First-principles data

We ran r2SCAN+rVV10 on one H2 molecule on free-standing monolayer h-BN with a four-atom hole (one N and its three neighbours) whose 6 rim atoms each carry one H (at the saddle point for passage through the sheet) and found that its frozen-sheet ν̃_harm of the highest guest mode is 4457 cm^-1, its guest harmonic frequency ω (mode 2 in descending order, sheet held rigid) is 744 cm^-1, its 3rd largest harmonic wavenumber from the guest-only partial Hessian (sheet fixed) is 611 cm^-1, its guest harmonic frequency ω (4th highest mode, fixed sheet) is 288 cm^-1, its guest harmonic frequency ω (5th highest mode, fixed sheet) is 132 cm^-1 and its imaginary frequency along the path in the rigid-sheet approximation is 291 cm^-1.
When a single NH3 molecule on freestanding graphene with a pore formed by removing one six-carbon ring and capping each of the 6 edge atoms with one H (at the saddle point for passage through the sheet) is calculated with r2SCAN+rVV10, the frozen-sheet ν̃_harm of the highest guest mode is 3615 cm^-1, the guest harmonic frequency ω (mode 2 in descending order, sheet held rigid) is 3577 cm^-1, the 3rd largest harmonic wavenumber from the guest-only partial Hessian (sheet fixed) is 3451 cm^-1, the guest harmonic frequency ω (4th highest mode, fixed sheet) is 1690 cm^-1, the guest harmonic frequency ω (5th highest mode, fixed sheet) is 1637 cm^-1 and the guest harmonic frequency ω (6th highest mode, fixed sheet) is 1128 cm^-1.